Computed values

CaAl2 on ZnO(0001) by DFT-r2SCAN -> interface energy -6.43 J m⁻²
Ba0.5Sr0.5ZrO3/Sr0.5Pb0.5ZrO3 on PbHfO3(001) by a dielectric-dependent hybrid with spin–orbit coupling (remark: this method failed a lab check: barrier for electrons) -> conduction-band edge of the second layer above that of the first layer 0.038 eV
Fm-3m Rh(111) with an I4/mcm Pt₃Ge(101) overlayer by r²SCAN+rVV10 -> W_sep 4.02 J m⁻², minimum atom–atom distance between film and substrate 2.55 angstrom, contact potential difference (CPD) 0.15 eV
R-3m KLuS₂(10-14) grown on I4/mmm Rb₂HgO₂(001) by r²SCAN+rVV10 with HSE06 band edges -> valence-band edge of the film above that of the substrate 2.45 eV, conduction-band edge of the film above that of the substrate 2.33 eV
β-(Al₀.₂₅Ga₀.₇₅)₂O₃/β-(Al₀.₆₂₅Ga₀.₃₇₅)₂O₃ heterostructure (substrate: β-Ga₂O₃(010)) by a dielectric-dependent hybrid with spin–orbit coupling -> conduction-band edge of the second layer above that of the first layer 0.795 eV, computed band gap Eg of the first layer 5.440 eV, computed band gap Eg of the second layer 6.367 eV
I4₁/amd TbPO₄(100) grown on P6₃/mmc MoTe₂(0001) by r²SCAN+rVV10 with HSE06 band edges (remark: 4f levels left out) -> valence-band edge of the film above that of the substrate -3.49 eV, conduction-band edge of the film above that of the substrate 3.21 eV
MoSi₂(110)/Si(001) junction with Pt replacing Mo at the interface, incorporated dose: 1.12x10^14 at/cm2 by DFT-HSE06 (remark: another sort of site lies lower; an idealized interface; the same calculation in r2SCAN failed its lab check) -> ΦBn 0.75 eV, SBH for holes 0.40 eV
Im-3m Fe(110) deposited on R-3c GaF₃(10-14) by r²SCAN+rVV10 with HSE06 band edges (remark: this method failed a lab check: a barrier's change between two metals on one substrate) -> n-type barrier height 2.02 eV, p-type barrier height 5.74 eV
bilayer with WSSe on top of Mo₀.₅W₀.₅S₂ by r²SCAN+rVV10 with HSE06 band edges (remark: this method failed a lab check: barrier for holes) -> valence-band edge of the bottom layer above that of the top layer -0.794 eV
F-43m AlP(110) grown on I-42d CuAlSe₂(110) by r²SCAN+rVV10 with dielectric-dependent hybrid r²SCAN band edges (remark: this method missed its lab check) -> conduction-band edge of the film above that of the substrate -0.46 eV
Pm-3m LaPd₃(100) deposited on R-3m KSmS₂(10-14) by r²SCAN+rVV10 with HSE06 band edges (remark: this method failed a lab check: a barrier's change between two metals on one substrate; 4f levels left out) -> n-type barrier height 1.30 eV, p-type barrier height 1.79 eV
crystalline Nb gate electrode on a-HfO₂, with 4.5 interfacial O atoms per nm² by DFT-r2SCAN (remark: a learned potential made the glass) -> separated-electrode WF 4.776 eV, unrelaxed Wad 2.637 J m⁻²